First-principles data

compound; case; functional; remark; result
lanthanum-doped Hf0.5Zr0.5O2 in the polar Pca2_1 phase, La on 6.25% of cation sites with compensating V_O on 1.56% of O sites; (111) film at 0% biaxial strain, one quasi-random Hf15Zr15La2O63 cell; r2SCAN+rVV10; -; "effective CN of O 3.3; average bond length of O 2.142 angstrom"
P42/nmc ZrO2 containing 6.25 cation% Y, 3.12 cation% Si and compensating vacancies on 1.56% of O sites; stress-free, one quasi-random Zr29Y2SiO63 cell; r2SCAN+rVV10; -; "effective CN of O 3.2; average bond length of O 2.125 angstrom"
non-polar orthorhombic (Pbcn) HfO2 with Y on 6.25% of the cation sites, Sc on 6.25% of the cation sites and compensating vacancies on 3.12% of the O sites; stress-free, one quasi-random Hf28Y2Sc2O62 cell; r2SCAN+rVV10; -; "effective CN of O 2.9; average bond length of O 2.082 angstrom"
polar Pca2₁ phase of Hf0.5Zr0.5O2 with 6.25 cat.% Ti; clamped to the polar phase's (001) plane at -1% biaxial strain, in its own lowest orientation, one quasi-random Hf15Zr15Ti2O64 cell; r2SCAN+rVV10; -; "effective CN of O 3.4; average bond length of O 2.119 angstrom"
antipolar o-HfO2 (Pbca) containing 6.25% Gd and 6.25% Sc on a cation basis plus compensating V_O on 3.12% of the O sublattice; stress-free, one quasi-random Hf28Gd2Sc2O62 cell; r2SCAN+rVV10; -; "effective CN of O 3.4; average bond length of O 2.128 angstrom"
magnesium-doped Hf0.5Zr0.5O2 in the polar Pca2_1 phase, Mg on 3.12% of cation sites with compensating V_O on 1.56% of O sites; clamped to the polar phase's (111) plane at +2% biaxial strain, in its own lowest orientation, one quasi-random Zr16Hf15MgO63 cell; r2SCAN+rVV10; -; "effective CN of O 3.4; average bond length of O 2.144 angstrom"
Hf0.5Zr0.5O2, tetragonal, S.G. P42/nmc, 6.25% of cation sites occupied by Ce; clamped to the polar phase's (111) plane at +3% biaxial strain, in its own lowest orientation, one quasi-random Hf15Zr15Ce2O64 cell; r2SCAN+rVV10; the tetragonal cell is distorted, and is tetragonal only on average; "effective CN of O 3.2; average bond length of O 2.147 angstrom"
tetragonal (P42/nmc) HfO2 co-doped with 12.5 at.% Sc and 12.5 at.% Ta (cation basis); stress-free, one quasi-random Hf24Sc4Ta4O64 cell; r2SCAN+rVV10; the tetragonal cell is distorted, and is tetragonal only on average; "effective CN of O 3.2; average bond length of O 2.112 angstrom"
Nb,N-codoped t-Hf0.5Zr0.5O2 (P42/nmc) with 12.5% Nb on the cation sublattice and 6.25% N on the anion sublattice; stress-free, one quasi-random Hf14Zr14Nb4O60N4 cell; r2SCAN+rVV10; -; "effective CN of O 3.1; average bond length of O 2.122 angstrom; effective CN of N 2.5; average bond length of N 2.011 angstrom"
Y/Ta-codoped ZrO2 in the antipolar Pbca phase, 6.25 cation% Y and 6.25 cation% Ta; clamped to the polar phase's (001) plane at -2% biaxial strain, in its own lowest orientation, one quasi-random Zr28Y2Ta2O64 cell; r2SCAN+rVV10; -; "effective CN of O 3.4; average bond length of O 2.143 angstrom"
ZrO2 (polar orthorhombic, No. 29) doped with Ba and W on 6.25% and 6.25% of the cation sites respectively; stress-free, one quasi-random Zr28Ba2W2O64 cell; r2SCAN+rVV10; -; "effective CN of O 3.0; average bond length of O 2.118 angstrom"
Sn-doped m-Hf0.5Zr0.5O2 (P21/c), 6.25 cat% Sn; clamped to the polar phase's (001) plane at +2% biaxial strain, in its own lowest orientation, one quasi-random Hf15Zr15Sn2O64 cell; r2SCAN+rVV10; -; "effective CN of O 3.4; average bond length of O 2.132 angstrom"
tetragonal (P42/nmc) Hf0.5Zr0.5O2 with Si on 6.25% of the cation sites and uncompensated vacancies on 1.56% of the O sites; stress-free, one quasi-random Hf15Zr15Si2O63 cell; r2SCAN+rVV10; the tetragonal cell is distorted, and is tetragonal only on average; "effective CN of O 3.0; average bond length of O 2.072 angstrom"
monoclinic (P21/c) Hf0.5Zr0.5O2 with Gd on 6.25% of the cation sites and compensating vacancies on 1.56% of the O sites; clamped to the polar phase's (001) plane at -2% biaxial strain, in its own lowest orientation, one quasi-random Hf15Zr15Gd2O63 cell; r2SCAN+rVV10; -; "effective CN of O 3.3; average bond length of O 2.118 angstrom"
monoclinic (P21/c) Hf0.5Zr0.5O2 with Nd on 12.5% of the cation sites and compensating vacancies on 3.12% of the O sites; stress-free, one quasi-random Hf14Zr14Nd4O62 cell; r2SCAN+rVV10; -; "effective CN of O 3.3; average bond length of O 2.144 angstrom"
tetragonal (P42/nmc) Hf0.5Zr0.5O2 with Yb on 12.5% of the cation sites and compensating vacancies on 3.12% of the O sites; stress-free, one quasi-random Hf14Zr14Yb4O62 cell; r2SCAN+rVV10; -; "effective CN of O 3.5; average bond length of O 2.165 angstrom"
tetragonal (P42/nmc) Hf0.5Zr0.5O2:Ca with Ca at a cation-site fraction of 3.12% and compensating V_O at an O-site fraction of 1.56%; clamped to the polar phase's (001) plane at -3% biaxial strain, in its own lowest orientation, one quasi-random Zr16Hf15CaO63 cell; r2SCAN+rVV10; -; "effective CN of O 3.3; average bond length of O 2.132 angstrom"
tetragonal (P42/nmc) HfO2 co-doped with 6.25 at.% La and 6.25 at.% Ta (cation basis); stress-free, one quasi-random Hf28La2Ta2O64 cell; r2SCAN+rVV10; the tetragonal cell is distorted, and is tetragonal only on average; "effective CN of O 3.2; average bond length of O 2.132 angstrom"
monoclinic (P21/c) HfO2 with La on 6.25% of the cation sites and Mo on 3.12% of the cation sites; stress-free, one quasi-random Hf29La2MoO64 cell; r2SCAN+rVV10; -; "effective CN of O 3.3; average bond length of O 2.126 angstrom"
magnesium-doped Hf0.5Zr0.5O2 in the polar Pca2_1 phase, Mg on 6.25% of cation sites with compensating V_O on 3.12% of O sites; (001) film at -2% biaxial strain, one quasi-random Hf15Zr15Mg2O62 cell; r2SCAN+rVV10; -; "effective CN of O 3.4; average bond length of O 2.114 angstrom"
polar orthorhombic Hf0.5Zr0.5O2 with both Si substitution (6.25% of cation sites) and uncompensated O-site vacancies (3.12% of O sites); stress-free, one quasi-random Hf15Zr15Si2O62 cell; r2SCAN+rVV10; the polar phase is strongly distorted; "effective CN of O 3.1; average bond length of O 2.094 angstrom"
tetragonal (P42/nmc) Hf0.5Zr0.5O2:Gd with Gd at a cation-site fraction of 12.5% and compensating V_O at an O-site fraction of 3.12%; stress-free, one quasi-random Hf14Zr14Gd4O62 cell; r2SCAN+rVV10; "the tetragonal cell is distorted, and is tetragonal only on average; nearer to cubic than to tetragonal"; "effective CN of O 3.5; average bond length of O 2.168 angstrom"
Sc-doped monoclinic Hf0.5Zr0.5O2 (P21/c) with Sc on 6.25% of cation sites and charge-compensating vacancies on 1.56% of O sites; clamped to the polar phase's (001) plane at 0% biaxial strain, in its own lowest orientation, one quasi-random Hf15Zr15Sc2O63 cell; r2SCAN+rVV10; -; "effective CN of O 3.4; average bond length of O 2.130 angstrom"
orthorhombic antipolar Hf0.5Zr0.5O2 (space group No. 61, Pbca) containing antimony on 18.8% of its cation sites and charge-balancing oxygen vacancies on 4.69% of its O sites; stress-free, one quasi-random Hf13Zr13Sb6O61 cell; r2SCAN+rVV10; the antipolar phase is strongly distorted; "effective CN of O 3.3; average bond length of O 2.133 angstrom"